Calculations on Sr2CePtO6 in P21/c with r²SCAN shifted to the HSE06 gap yield a refractive index at long wavelengths of 2.22, an electronic permittivity of 4.91, a refractive index at 589 nm of 2.31, a birefringence at long wavelengths of 0.009, a birefringence at 589 nm of 0.011 and a Abbe number of 17.

Calculations on CaY3Ag4 in P4/mmm with r²SCAN yield a mean Bader basin volume (Ca) of 15.4 Å³, a mean Bader basin volume (Y) of 17.2 Å³ and a mean Bader basin volume (Ag) of 31.6 Å³.